When interstitial H next to interstitial H in β-Si3N4 (P63/m) (charge -1, spin 1/2, about Cs symmetry, nucleus: N with 3 Si at 1.71 to 1.75 Å, 1.75 Å from the atom with the most spin, mean of 2 alike, the lower in isotropic coupling's size of 2 such) is calculated with PBEsol on HSE06 geometries (remark: this charge is never the stable one), the isotropic ¹⁴N hyperfine coupling a is 9.65 MHz, the axial ¹⁴N hyperfine coupling b (A∥ = a + 2b) is 0.99 MHz, the quadrupole coupling eQVzz/h of ¹⁴N is -2.16 MHz and the net spin on the atom (in its Voronoi cell) is 0.036 electrons.